Simulation summary

O dopant in an asymmetrical Σ9 [11̄0] (111)/(1̄1̄5) tilt grain boundary of FCC Cu, one impurity atom per 1.00 nm²
functional: RPBE
remark: only its sign in r2SCAN was checked against measurements
Rice-Wang strengthening energy per solute atom (positive = strengthening, negative = embrittling), solute left at its as-cleaved site: -1.15 eV

Re at a Σ17(530)[001] STGB of bcc Mo, one impurity atom per 0.87 nm²
functional: RPBE
remark: only its sign in r2SCAN was checked against measurements
Rice-Wang ΔW_sep per solute, most favorable free-surface site on either side of the fracture (< 0 embrittling): 0.25 eV

W at the Σ7 (21-30)[0001] symmetric tilt grain boundary in hcp Ru, one solute atom per 0.61 nm²
functional: RPBE
remark: only its sign in r2SCAN was checked against measurements; the host has moments that may be an artifact
Rice-Wang ΔW_sep per solute, most favorable free-surface site on either side of the fracture (< 0 embrittling): -0.04 eV